According to PBEsol on HSE06 geometries, the Al_Zr-N_O associate in baddeleyite (ZrO2) (charge +1, spin 1/2, on the O site with 3 Zr at a mean 2.09 Å, about C1 symmetry, nucleus: Zr with 6 O at 2.03 to 2.30 Å and 1 N at 2.24 Å, 2.24 Å from the atom with the most spin) (remark: this charge is never the stable one; the isotropic part lacks core polarization) has a ⁹¹Zr anisotropic hyperfine coupling constant b (A∥ = a + 2b) of 0.56 MHz.